DFT results

Ga2CaAs2 in #166, As-site Se (SeAs) by r²SCAN with HSE06 band edges => ε(1+/0) − E_v 0.39 eV, donor ionization energy (1+/0) 0.01 eV
γ-Li3PO4(210) surface, Li termination above O and Li, from the bulk band edges by DFT-r2SCAN => conduction band minimum below the vacuum level -0.40 eV
monoclinic Gd2SiO5(100) surface, O termination above Gd, O and SiO by DFT-r2SCAN => surface relaxation Δz of the outer O atoms (relative to the slab center, outward positive) -0.17 Å
Cd4Te3Se in #25, neutral Te-site vacancy (VTe), Wyckoff 1c, x = 0.5, y = 0, z = 0.26, tellurium-rich by r²SCAN+rVV10 => formation energy of the unrelaxed defect 3.68 eV, total magnetic moment change ΔM 0.0 μB
SrZnNiP2O8(01-1) surface in #2, 2 O termination above O by r²SCAN+U => surface energy σ 0.54 J/m2
Ta3LaO9 in #12, La antisite on the Ta site (LaTa), Wyckoff position 4i (0.25, 0, 0.73), at the chemical potential limit that most favours the defect by r²SCAN with HSE06 band edges => defect formation enthalpy with the Fermi energy at midgap 3.32 eV
NbAlSr4O8 in #14, O-site F (FO), crystallographic site 4e at (0.16, 0.7, 0.02), synthesis conditions most favoring the defect by r²SCAN with HSE06 band edges (remark: further charges may be stable) => E_f(q = +1, E_F = E_VBM) -2.92 eV
TiGa4O8 in #12, Ti-site Nb (NbTi) by DD-RSH-CAM (remark: further charges may be stable) => ε(1+/0) − E_v 4.34 eV, donor ionization energy (1+/0) 1.52 eV, acceptor ionization energy (0/1−) 5.49 eV, E_c − ε(0/1−) 0.36 eV